First-principles data

Task: estimate the hybrid DFT (HSE06) result for a Mn_Si center in 3C-SiC (N↑ − N↓ equivalent to 2 μB at q = +1 and 3 μB at q = 0) (remark: the carrier changes its orbital on the way; from an extrapolated curve; such barriers missed their lab check, and real ones can be far lower).
Answer: classical electron capture barrier at charge +1 from the configuration coordinate diagram 0.28 eV

Q: What does DFT (r2SCAN) give for Au_Si–Se_Si in Si (N↑ − N↓ equivalent to 2 μB at q = +1 and 1 μB at q = 0) (remark: the spin is unsure; the carrier changes its orbital on the way; from an extrapolated curve; such barriers missed their lab check, and real ones can be far lower)?
A: The classical electron capture barrier at charge +1 from the configuration coordinate diagram is 0.20 eV and the classical barrier to hole trapping by the defect in charge state 0, from configuration-coordinate curves is 0.06 eV.

Task: estimate the HISS result for a C_Al center in AlN (total magnetic moment 1 μB for q = -2 and 0 μB for q = -3, metastable configuration at q = -2) (remark: one charge is never the lowest (negative U); such barriers missed their lab check, and real ones can be far lower).
Answer: classical electron capture barrier at charge -2 from the configuration coordinate diagram 0.02 eV and electron capture barrier from Marcus theory (initial charge state -2) 0.03 eV

Task: estimate the HISS result for a Feᵢ center in corundum (Al₂O₃) (N↑ − N↓ equivalent to 1 μB at q = +3 and 0 μB at q = +2) (remark: the spin is unsure; such barriers missed their lab check, and real ones can be far lower).
Answer: classical barrier to hole trapping by the defect in charge state +2, from configuration-coordinate curves 0.28 eV and nonradiative hole capture barrier in the Marcus approximation, charge state +2 before capture 0.26 eV